Computed values

La2TaSbO8 (space group #8) by SevenNet-0 (machine-learned potential) (remark: doubtful: the cell and its end members may not have kept one structure) => ΔE_mix vs. Cmc21 LaTaO4 and Cmc21 LaSbO4 -4.169 meV atom⁻¹